According to DFT-PBEsol, cubic TiW2Mn (space group F-43m, cubic) has an electronic density of states near the Fermi level (within about 0.4 eV) of 0.650 states/eV per atom.
At the DFT-PBEsol level, the (100) face of tetragonal LaRh2B2N (space group I4/mmm, tetragonal) (3.9-Å-thick slab) shows a surface energy γ of 2.05 J m-2.
According to DFT-HSE06, Cd_Al in tetragonal TaCu2Al (space group P4mm, tetragonal) (sublattice concentration 1/8) has an electronic density of states near the Fermi level (within about 0.4 eV) of 0.310 states/eV per atom.
At the DFT-PBEsol level, Pb_In (site 2 of 2) in orthorhombic ordered In0.75Al0.25As0.5Sb0.5 (space group Amm2, orthorhombic) (sublattice concentration 1/12) shows a theoretical gap between the highest occupied and lowest unoccupied levels of 0.000 eV.
According to MVS, the (0001) face of hexagonal Mg3BN3 (space group P6_3/m, hexagonal) (11.2-Å-thick slab) has an ionization energy of 5.17 eV.
At the DFT-PBEsol level, Pb2CdSSe2 (space group C2) (remark: doubtful: it relaxed to a cell whose proportions differ from the given one's by over 8%) shows a mean atomic volume of 25.4 Å³ per atom.
At the DD-r2SCANH level, Ti_Li⁰ in tetragonal Li2BaTiO4 (space group I-42m, tetragonal) (32 atoms per supercell) shows a total spin moment per cell of 1 μB.
According to HISS, Mn_Mg (next to 5 Au, 3 In and 6 Mg) in rhombohedral Mg4Au3In (space group R-3m, rhombohedral) (6.25% Mn doping) has an electronic density of states near the Fermi level (within about 0.4 eV) of 0.254 states/eV per atom, a spin polarisation in the vicinity of the Fermi level of -8.37 %, a total spin moment per cell of 4.04 μB and a largest on-site spin moment of 4.543 μB.